Simulation summary

[BLYP] LaY2Lu3N6 [C2/m, No. 12]: theoretical band gap = 0.23 eV
[TASK] SrTlSCl [R3m]: theoretical widest gap near the Fermi level = 4.276 eV, theoretical gap between filled and empty levels = 4.276 eV